Calculations on the reaction B-C + NH3 → B-NH2 + H-C of one molecule with one B-C bond in amorphous SiBCN with 8% H (modelled as Si28B24N54C8H10) (at one 1.64 Å bond picked for a low transition state and for a low product, with the attacked B bonded to 1 N and 2 C, and the leaving C to 2 B and 2 Si at angles of 91°, 117° and 121° to the bond) with r²SCAN on r²SCAN+rVV10 geometries (remark: the same calculation in r2SCAN+rVV10 missed its lab check on reaction energies; the glass is a bond-switching model; this glass's gap and easiest reactions may be those of defects) yield a net reaction energy E_rxn (reference: molecule in vacuum and empty glass matrix, negative values favorable) of -1.80 eV.
Calculations on the Si3H8* fragmentation step giving SiH3SiH2* + SiH3* on a NiSi(111) slab with an Ni/Si mixed termination with r²SCAN+rVV10//rev-vdW-DF2 (remark: not checked against measurements) yield a ΔE_r (each adsorbed species calculated separately) of -1.60 eV.
Calculations on the reaction Cl* + H* → HCl(g) (recombinative desorption; both atoms leave one Si atom) with both atoms from the first of two neighbouring top atoms that aren't dimerised (SiH-Cl and SiH-H) on otherwise H-covered Si(001)-2×1 at ε∥ = −3.0% (2.22 nm² surface cell) with ωB97M-V//r²SCAN+rVV10 with a CCSD(T) cluster correction (remark: not checked against measurements) yield a ΔE_rxn (separated products) of 2.45 eV, an energy change of reaction up to the adsorbed products of 2.26 eV and a ΔE_des of the gaseous product of 0.19 eV.
With HSE06-D3(BJ)//r²SCAN+rVV10, we obtain for the reaction O-H* + HfCp2Me2 → O-Hf(C5H5)2Me* + CH4 (HfCp2Me2 = bis(cyclopentadienyl)dimethylhafnium) on a-TiO2 slab with 4.1 surface OH per nm² (1.46 nm² supercell) (remark: not checked against measurements; one patch of a glass that a learned potential made) a reaction energy to the adsorbed products, relative to the separated reactants of -3.35 eV, a reaction energy to the fully separated products, referenced to the separated reactants of -3.04 eV and a gaseous product desorption energy of 0.31 eV.
Calculations on the reaction HF* → F* + H* on Ru(0001) precovered with 9.8 F per nm² (1.02 nm² cell) with optB88-vdW//rev-vdW-DF2 (remark: not checked against measurements; an adsorbed state may be short-lived) yield a ΔE_r (each adsorbed species calculated separately) of 0.47 eV.
With optB88-vdW//rev-vdW-DF2, we obtain for the reaction Al(CH3CH(CH2)CH3)(EtCp)* → Al(EtCp)* + CH3CH(CH2)CH3* on Al/Ir-terminated IrAl(110) (remark: this method puts whole depositions too far uphill) a ΔE_r (each adsorbed species calculated separately) of 0.06 eV.
Calculations on the reaction Al(N(CH3)2)2(iPr-amd)* → Al(N(CH3)2)2* + iPr-amd* on Al/Co-terminated CoAl(110) (iPr-amd: N,N'-diisopropylacetamidinate) with r²SCAN+rVV10//rev-vdW-DF2 (remark: this method puts whole depositions too far uphill; the slab's lower magnetic state isn't used) yield a ΔE_r (each adsorbed species calculated separately) of -0.68 eV.
Calculations on the dissociation of SiHOC(CH3)(CHC(CH3)(O))* into acac* and SiH* on Si-terminated NiSi2(111) (acac: acetylacetonate) with RPBE//rev-vdW-DF2 (remark: not checked against measurements) yield a ΔE_r (each adsorbed species calculated separately) of 0.39 eV.
With rev-vdW-DF2, we obtain for CH2C(O)CHC(C)O* → CH2C(O)CC(C)O* + H* on Mo(321) (remark: not checked against measurements) a ΔE_r (each adsorbed species calculated separately) of -0.05 eV.
With r²SCAN+rVV10//rev-vdW-DF2, we obtain for CH_ad → C_ad + H_ad on Co/Si-terminated CoSi2(110) (remark: not checked against measurements) a ΔE_r (each adsorbed species calculated separately) of 0.86 eV.
Calculations on CH2OH* → HCHO* + H* on the Si-terminated tetragonal MoSi2(112) surface with rev-vdW-DF2 (remark: not checked against measurements) yield a ΔE_r (each adsorbed species calculated separately) of -0.62 eV.
Calculations on the reaction [C4H12NSi]* + CoCp(CO)2 → [C4H12NSi]Co(C5H5)(CO)* + CO (CoCp(CO)2 = dicarbonyl(cyclopentadienyl)cobalt) at a full inhibitor layer of bis(dimethylamino)dimethylsilane (bound by SiMe2(NMe2)2 + H* → SiC4H12N* + C2H7N; 0.7 per nm²) on methylated amorphous SiO2 with 2.8 Si-CH3/nm² and 1.4 OH/nm² (model of SiOCH) (1.45 nm² supercell) with HSE06-D3(BJ)//r²SCAN+rVV10 (remark: not checked against measurements; one patch of a glass that a learned potential made; the slab may have a lower form) yield a reaction energy to the adsorbed products, relative to the separated reactants of 0.99 eV and a reaction energy to the fully separated products, referenced to the separated reactants of 1.01 eV.